First-principles data

Formula; Theory; Remark; Activation energy for migration of the Ga interstitial or interstitialcy along [001] [eV]
diffusion of Ga along the fcc Rh Σ5 (310)[001] symmetric tilt GB; r2SCAN; "this method missed its lab check; may depend on the cell's width"; 1.49